Calculated properties

[r2SCAN+rVV10 + transition-state theory with a kT/h prefactor] near-interface oxygen vacancy in the a-Al2O3/ZnO(11-20) stack, 5.3 Å into the amorphous Al2O3 from interface 1, total charge 0, reaction: the O vacancy + H2 → 2 H on its cations (remark: one path at one site in one model; not checked against measurements): log10 of the ZPE-corrected forward rate constant in s⁻¹ at 125 °C = 5.6, log10 of the ZPE-corrected forward rate constant in s⁻¹ at 400 °C = 8.8, log10 of the ZPE-corrected reverse rate constant in s⁻¹ at 125 °C = -8.9, log10 of the ZPE-corrected reverse rate constant in s⁻¹ at 400 °C = 0.3
[r2SCAN] TiN in Fm-3m, cleavage along a (100) plane doped with Al at Ti sites, 2.79 Al per nm² or 1 per 4 primitive cells of the plane, neutral cell, cut between atomic planes 2.12 Å apart, with Ti and N outermost on both sides, with Al on the relaxed surface after cleaving: work function φ (of the face with Al) = 2.81 eV
[r2SCAN] amorphous ternary oxide containing gallium and zinc in a mole ratio of 2 to 1, H atom (neighbours Ga at 1.58 Å (which has 4 O), Zn at 1.90 Å (3 O); nearest O at 2.49 and 2.65 Å) at interstitial H (charge -1; as H on metal; nearest metals Ga at 1.6 Å, Zn at 1.9 Å, Ga at 3.0 Å, Ga at 3.3 Å and Ga at 3.6 Å) (remark: such values missed their lab check, which had only other elements; a learned potential made the glass; usually not the lowest form at this charge; includes a lasting rearrangement of the glass): nuclear quadrupole coupling constant C_Q of ²H = 0.064 MHz, asymmetry parameter η of the electric field gradient tensor = 0.42
[PBEsol with a finer k-mesh on r2SCAN+rVV10 geometries] a shorted capacitor of polar (Pca21) ZrO2 (001) between Zr(0001) electrodes, 8 cation planes thick, hcp Zr strained to fit the film, abrupt single-domain model, polarization counted from cubic fluorite (remark: the same calculation in HSE06 missed its lab check; the electrode is strained by up to 6.2%; an electrode reconstructed): n-type SBH (polarization away from the interface) = 0.56 eV, n-type SBH (polarization into the interface) = 0.42 eV
[r2SCAN+rVV10//rev-vdW-DF2] surface reaction NH3(ads) + Br(ads) → NH2(ads) + HBr(ads) on Si-terminated HfSi(210) (lattice parameters b < c < a) (remark: the same calculation in rev-vdW-DF2 missed its lab check; a lower path, on which other bonds change too, may exist): E_a relative to separately adsorbed reactants = 2.29 eV
[RPBE at r2SCAN's lattice] wurtzite AlN in P63mc, C on N's site next to Hf on Al's site, charge 0, C3v symmetry: interatomic distance d_C–Al from the defect C, averaged over 3 adjacent Al atoms = 1.912 angstrom
[harmonic transition-state theory on RPBE//rev-vdW-DF2] the reaction Mo((CH3)3CN)2Cl2* → Mo(CH3C(CH2)(CH3)N)((CH3)3CN)Cl2* + H* on Mo(110) precovered with 6.8 Cl per nm², 1.75 nm² cell (remark: a ligand has nearly left the adsorbed molecule; may be too fast, as any rise to the separated fragments isn't counted; the reactant is unbound in this method, so this means little): decadic logarithm of the forward rate coefficient in s⁻¹ at 200 °C = -4.6, decadic logarithm of the forward rate coefficient in s⁻¹ at 300 °C = -1.7, decadic logarithm of the forward rate coefficient in s⁻¹ at 400 °C = 0.4
[HSE06 + transition-state theory with r2SCAN prefactors] oxygen vacancy in amorphous Ga–Zn–O (Ga:Zn = 5:1), 174-atom sample no. 4 (remark: a learned potential made the glass; not checked against measurements; corrected for the glass's own relaxation): log10 of the defect diffusion coefficient in cm²/s for charge state +2 at 100 °C = -23.6, log10 of the defect diffusion coefficient in cm²/s for charge state +2 at 200 °C = -18.9, log10 of the defect diffusion coefficient in cm²/s for charge state +2 at 300 °C = -15.9, log10 of the defect diffusion coefficient in cm²/s for charge state +2 at 400 °C = -13.8
[PBEsol on HSE06 geometries] BN in F-43m, v_B-C_B associate, charge -1, spin 1/2, about Cs symmetry, nucleus: N with 4 B at 1.56 to 1.59 Å, 2.43 Å from the atom with the most spin: isotropic ¹⁴N hfcc = 5.57 MHz, ¹⁴N anisotropic hyperfine constant b (A∥ = a + 2b) = 1.94 MHz, quadrupolar coupling constant C_Q for nitrogen-14 = 0.07 MHz, spin density integrated over the atom's Voronoi cell = 0.031 electrons
[DD-PBE0 on HSE06 geometries] periclase (MgO), point defect Tc_Mg, charge +2, spin 3/2, about Oh symmetry, nucleus: O with 1 Tc at 2.02 Å and 5 Mg at 2.15 to 2.24 Å, 2.02 Å from the atom with the most spin, mean of 6 alike: a_iso(¹⁷O) = -1.89 MHz, ¹⁷O dipolar hyperfine coupling T (A∥ = a_iso + 2T) = 3.04 MHz, ¹⁷O nuclear quadrupole coupling e²Qq/h = -3.05 MHz, spin density integrated over the atom's Voronoi cell = 0.092 electrons
[r2SCAN+rVV10] polar Pca2₁ phase of HfO2 with 6.25 cat.% Y and 6.25 cat.% P, stress-free, one quasi-random Hf28Y2P2O64 cell, single domain, axis 1 the long one and 3 along the polarization as counted from fluorite (remark: not checked against measurements): C11 = 296 GPa, C22 = 322 GPa, C33 = 341 GPa, C23 = 108 GPa, C13 = 102 GPa, C12 = 116 GPa
[harmonic transition-state theory on optB88-vdW//rev-vdW-DF2] AlH* → Al* + H* on Pt(111) (remark: the same calculation in rev-vdW-DF2 missed its lab check on barriers; no saddle, as the path falls straight to the products): decadic logarithm of the forward rate coefficient in s⁻¹ at 200 °C = 10.3, decadic logarithm of the forward rate coefficient in s⁻¹ at 300 °C = 10.8, decadic logarithm of the forward rate coefficient in s⁻¹ at 400 °C = 11.2, log10 of the site-normalized backward rate constant in s⁻¹ at unit coverages, 300 °C = 11.5